Calculated properties

With r2SCAN meta-GGA, we obtain for an O atom (bonded to 2 In and 1 Ga; 3.01 Å from the defect) at interstitial H (charge -1; as a hydroxyl; nearest metals In at 2.6 Å, In at 2.7 Å, In at 2.7 Å, In at 2.8 Å and In at 2.9 Å) in amorphous In-Ga-Zn oxide (In:Ga:Zn = 2:3:1) (remark: such values missed their lab check; a learned potential made the glass; it may ionize in a larger cell; metals trap two of the electrons, and in HSE06 such forms are almost never as stable as charge +1; includes a lasting rearrangement of the glass) a ¹⁷O quadrupole coupling constant (C_Q) of 6.02 MHz and a quadrupole asymmetry parameter η of 0.31.
Calculations on an O atom (bonded to 2 Ga; 3.40 Å from the defect) at an O vacancy holding one H (charge -1; as H on metal; the missing O was bonded to 3 Ga; nearest metals Ga at 1.9 Å, Ga at 2.2 Å, Ga at 2.5 Å, Ga at 2.5 Å and Ga at 2.9 Å) in a-In-Ga-O (cation ratio In:Ga = 1:2) with HSE06 on r2SCAN geometries (remark: such values missed their lab check; a learned potential made the glass; metals trap two of the electrons, and in HSE06 such forms are almost never as stable as charge +1; includes a lasting rearrangement of the glass) yield a ¹⁷O quadrupole coupling constant (C_Q) of -6.70 MHz.
With r2SCAN meta-GGA, we obtain for an O atom (bonded to 3 In; 2.57 Å from the defect) at an O vacancy holding one H (charge +1; as H on metal; the missing O was bonded to 3 In and 1 Zn; nearest metals In at 2.2 Å, In at 2.3 Å, Zn at 2.7 Å, In at 2.7 Å and Zn at 3.6 Å) in amorphous In-Ga-Zn-O (In:Ga:Zn = 10:1:1) (remark: such values missed their lab check; a learned potential made the glass) a ¹⁷O quadrupole coupling constant (C_Q) of 4.14 MHz and a quadrupole asymmetry parameter η of 0.27.
With LAK on r2SCAN geometries, we obtain for an O atom (bonded to 1 In and 3 Zn; 2.57 Å from the defect) at two interstitial H from a split H2 (charge 0; as one H on metal and a hydroxyl; the metals nearest to either H are Zn at 1.7 Å, Zn at 1.8 Å, Zn at 2.2 Å, In at 2.6 Å and In at 2.8 Å) in amorphous In-Ga-Zn-O (In:Ga:Zn = 2:1:3) (remark: such values missed their lab check; a learned potential made the glass) a ¹⁷O quadrupole coupling constant (C_Q) of -2.00 MHz.
With HSE06 on r2SCAN geometries, we obtain for an O atom (bonded to 3 In and 1 Zn; 3.28 Å from the defect) at interstitial H (charge -1; as H on metal; nearest metals Zn at 1.6 Å, In at 1.9 Å, In at 2.3 Å, Zn at 3.0 Å and Zn at 3.5 Å) in amorphous In-Ga-Zn oxide (In:Ga:Zn = 3:1:1) (remark: such values missed their lab check; a learned potential made the glass; usually not the lowest form at this charge) a ¹⁷O quadrupole coupling constant (C_Q) of 2.72 MHz.
With r2SCAN meta-GGA, we obtain for an O atom (bonded to 2 In and 1 Ga; 3.33 Å from the defect) at an O vacancy (charge +2; the missing O was bonded to 3 In and 1 Ga; nearest metals Ga at 2.3 Å, In at 2.6 Å, In at 2.6 Å, In at 2.6 Å and Zn at 2.7 Å) in amorphous In-Ga-Zn-O (In:Ga:Zn = 4:1:1) (remark: such values missed their lab check; a learned potential made the glass) a ¹⁷O quadrupole coupling constant (C_Q) of 4.47 MHz and a quadrupole asymmetry parameter η of 0.34.
Calculations on an O atom (bonded to 3 In and 1 Zn; 2.97 Å from the defect) at interstitial H (charge -1; as a hydroxyl; nearest metals Zn at 2.5 Å, Zn at 2.6 Å, In at 2.7 Å, In at 2.8 Å and In at 2.9 Å) in amorphous In-Zn oxide (In:Zn = 2:1) with LAK on r2SCAN geometries (remark: such values missed their lab check; a learned potential made the glass; metals trap two of the electrons, and in HSE06 such forms are almost never as stable as charge +1; includes a lasting rearrangement of the glass; the sign means little, as η is near 1) yield a ¹⁷O quadrupole coupling constant (C_Q) of -1.42 MHz.
With LAK on r2SCAN geometries, we obtain for an O atom (bonded to 1 In and 2 Ga; 3.98 Å from the defect) at interstitial H (charge +1; as a hydroxyl; nearest metals Ga at 2.4 Å, In at 2.6 Å, Zn at 2.7 Å, Ga at 2.9 Å and Zn at 3.4 Å) in low-density a-InGaZnO4 (ρ = 5.24 g/cm³) (remark: such values missed their lab check; a learned potential made the glass) a ¹⁷O quadrupole coupling constant (C_Q) of 3.85 MHz.
Calculations on an O atom (bonded to 1 In and 3 Zn; 3.14 Å from the defect) at an O vacancy with one H 3.6 Å away (charge -1; as H on metal; the missing O was bonded to 1 In and 3 Zn; the metals nearest to the vacant site are In at 2.0 Å, Zn at 2.1 Å, In at 2.4 Å, In at 2.6 Å and Zn at 3.1 Å) in a-In-Zn-O (cation ratio In:Zn = 1:1) with r2SCAN meta-GGA (remark: such values missed their lab check; a learned potential made the glass; it may ionize in a larger cell; metals trap two of the electrons, and in HSE06 such forms are almost never as stable as charge +1) yield a ¹⁷O quadrupole coupling constant (C_Q) of -2.96 MHz and a quadrupole asymmetry parameter η of 0.50.
With HSE06 on r2SCAN geometries, we obtain for an O atom (bonded to 3 In and 1 Ga; 3.11 Å from the defect) at interstitial H (charge -1; as a hydroxyl; nearest metals Ga at 2.3 Å, Ga at 2.4 Å, In at 2.8 Å, In at 3.0 Å and In at 3.1 Å) in a-In-Ga-O (cation ratio In:Ga = 3:1) (remark: such values missed their lab check; a learned potential made the glass; it may ionize in a larger cell; metals trap two of the electrons, and in HSE06 such forms are almost never as stable as charge +1) a ¹⁷O quadrupole coupling constant (C_Q) of 2.26 MHz.
Calculations on an O atom (bonded to 2 In and 2 Ga at 1.88 to 2.31 Å) in a-In-Ga-O (cation ratio In:Ga = 2:1) (quenched, defect-free, sample ID 8) with r2SCAN with semicore states (remark: such values missed their lab check; a learned potential made the glass) yield a ¹⁷O quadrupole coupling constant (C_Q) of 2.90 MHz.
With HSE06 on r2SCAN geometries, we obtain for an O atom (bonded to 3 In and 1 Zn; to 4 In without the defect; 3.76 Å from the defect) at interstitial H (charge -1; as a hydroxyl; nearest metals Zn at 2.4 Å, In at 2.6 Å, In at 2.6 Å, In at 2.7 Å and In at 2.9 Å) in a-In-Zn-O (cation ratio In:Zn = 5:1) (remark: such values missed their lab check; a learned potential made the glass; metals trap two of the electrons, and in HSE06 such forms are almost never as stable as charge +1; includes a lasting rearrangement of the glass) a ¹⁷O quadrupole coupling constant (C_Q) of -3.82 MHz.
With r2SCAN meta-GGA, we obtain for an O atom (bonded to 1 In, 1 Ga and 2 Zn; 3.49 Å from the defect) at an O vacancy with one H 3.4 Å away (charge -1; as H on metal; the missing O was bonded to 1 Ga and 3 Zn; the metals nearest to the vacant site are Zn at 1.5 Å, Ga at 1.6 Å, Zn at 2.8 Å, Zn at 3.3 Å and Zn at 3.4 Å) in amorphous In-Ga-Zn-O (In:Ga:Zn = 1:1:2) (remark: such values missed their lab check; a learned potential made the glass; metals trap two of the electrons, and in HSE06 such forms are almost never as stable as charge +1) a ¹⁷O quadrupole coupling constant (C_Q) of 2.09 MHz and a quadrupole asymmetry parameter η of 0.18.
With LAK on r2SCAN geometries, we obtain for an O atom (bonded to 1 Ga and 2 Zn; to 1 Ga and 3 Zn without the defect; 1.78 Å from the defect) at interstitial H (charge -1; as a hydroxyl; nearest metals Zn at 2.4 Å, Ga at 2.5 Å, Ga at 2.6 Å, Zn at 2.6 Å and Ga at 2.9 Å) in a-Ga-Zn-O (cation ratio Ga:Zn = 1:1) (remark: such values missed their lab check; a learned potential made the glass; metals trap two of the electrons) a ¹⁷O quadrupole coupling constant (C_Q) of -2.58 MHz.
Calculations on an O atom (bonded to 1 Ga and 2 Zn; 3.56 Å from the defect) at an O vacancy (charge +2; the missing O was bonded to 2 Ga and 1 Zn; nearest metals Ga at 2.3 Å, Zn at 2.3 Å, Ga at 2.4 Å, Ga at 3.1 Å and Ga at 3.4 Å) in amorphous Ga-Zn oxide (Ga:Zn = 2:1) with LAK on r2SCAN geometries (remark: such values missed their lab check; a learned potential made the glass) yield a ¹⁷O quadrupole coupling constant (C_Q) of 4.58 MHz.
With HSE06 on r2SCAN geometries, we obtain for an O atom (bonded to 3 Ga; 1.96 Å from the defect) at an O vacancy holding one H (charge +1; as H on metal; the missing O was bonded to 3 Ga; nearest metals Ga at 1.7 Å, Ga at 2.1 Å, Ga at 2.3 Å, Ga at 3.3 Å and Ga at 3.3 Å) in Ga2O3 with an amorphous structure (remark: such values missed their lab check; a learned potential made the glass) a ¹⁷O quadrupole coupling constant (C_Q) of 5.18 MHz.
With LAK on r2SCAN geometries, we obtain for an O atom (bonded to 1 In, 1 Ga and 2 Zn at 1.92 to 2.19 Å) in amorphous In-Ga-Zn-O (In:Ga:Zn = 1:2:1) (quenched, defect-free, sample ID 5) (remark: such values missed their lab check; a learned potential made the glass) a ¹⁷O quadrupole coupling constant (C_Q) of 1.27 MHz.
With LAK on r2SCAN geometries, we obtain for an O atom (bonded to 1 In and 2 Ga; 3.64 Å from the defect) at an O vacancy (charge +2; the missing O was bonded to 3 In and 1 Ga; nearest metals In at 2.0 Å, In at 2.1 Å, Ga at 2.3 Å, In at 2.5 Å and Ga at 3.3 Å) in a-In-Ga-O (cation ratio In:Ga = 1:1) (remark: such values missed their lab check; a learned potential made the glass) a ¹⁷O quadrupole coupling constant (C_Q) of 5.72 MHz.
With r2SCAN with semicore states, we obtain for an O atom (bonded to 3 Ga at 1.80 to 2.12 Å) in a-Ga-Zn-O (cation ratio Ga:Zn = 5:1) (quenched, defect-free, sample ID 7) (remark: such values missed their lab check; a learned potential made the glass) a ¹⁷O quadrupole coupling constant (C_Q) of 4.76 MHz.
Calculations on an O atom (bonded to 2 In and 2 Zn; 3.05 Å from the defect) at an O vacancy (charge 0; the missing O was bonded to 2 In and 2 Zn; nearest metals Zn at 1.7 Å, In at 1.9 Å, In at 2.3 Å, Zn at 2.3 Å and Zn at 2.9 Å) in a-In-Zn-O (cation ratio In:Zn = 1:5) with LAK on r2SCAN geometries (remark: such values missed their lab check; a learned potential made the glass; it may ionize in a larger cell) yield a ¹⁷O quadrupole coupling constant (C_Q) of 2.93 MHz.
Calculations on an O atom (bonded to 2 In and 1 Ga at 1.81 to 2.23 Å) in amorphous In-Ga-Zn-O (In:Ga:Zn = 3:2:1) (quenched, defect-free, sample ID 3) with LAK on r2SCAN geometries (remark: such values missed their lab check; a learned potential made the glass) yield a ¹⁷O quadrupole coupling constant (C_Q) of 3.88 MHz.
Calculations on an O atom (bonded to 2 In and 2 Zn; 4.00 Å from the defect) at interstitial H (charge -1; as H on metal; nearest metals Zn at 1.6 Å, In at 1.9 Å, Zn at 2.7 Å, Zn at 3.0 Å and Zn at 3.1 Å) in a-In-Zn-O (cation ratio In:Zn = 1:3) with r2SCAN meta-GGA (remark: such values missed their lab check; a learned potential made the glass; usually not the lowest form at this charge) yield a ¹⁷O quadrupole coupling constant (C_Q) of 3.58 MHz and a quadrupole asymmetry parameter η of 0.20.
With LAK on r2SCAN geometries, we obtain for an O atom (bonded to 2 In and 2 Zn at 1.92 to 2.21 Å) in a-In-Zn-O (cation ratio In:Zn = 1:2) (quenched, defect-free, sample ID 7) (remark: such values missed their lab check; a learned potential made the glass) a ¹⁷O quadrupole coupling constant (C_Q) of -1.33 MHz.
With HSE06 on r2SCAN geometries, we obtain for an O atom (bonded to 1 Ga and 2 Zn; 3.69 Å from the defect) at interstitial H (charge -1; as a hydroxyl; nearest metals Zn at 2.4 Å, Zn at 2.5 Å, Zn at 2.5 Å, Zn at 2.6 Å and Ga at 2.8 Å) in a-Ga-Zn-O (cation ratio Ga:Zn = 1:5) (remark: such values missed their lab check; a learned potential made the glass; metals trap two of the electrons, and in HSE06 such forms are almost never as stable as charge +1; includes a lasting rearrangement of the glass) a ¹⁷O quadrupole coupling constant (C_Q) of 5.10 MHz.